DFT results

(100)-oriented Al<sub>2</sub>As<sub>3</sub>Ga surface (I-4m2, No. 119), 8.0 Å slab / DFT (r2SCAN) / CBM depth below vacuum 4.14 eV
(101)-oriented As<sub>2</sub>Fe<sub>2</sub>Sr surface (I4/mmm, No. 139), 3.8 Å slab / DFT-PBE (remark: doubtful) / surface energy 1.10 J/m^2
1T-S<sub>2</sub>Sn, substitutional bismuth impurity at the tin site, (0001)-oriented, in-plane biaxial strain of -2.4%, 1 of 9 sites doped / MACE-MPA-0+D3(BJ) (machine-learned potential) / energy of substitution 1.31 eV
In2CTe (R3m), (11-20) surface, 8.0 Å film / DFT-PBE / valence band maximum below the vacuum level 4.86 eV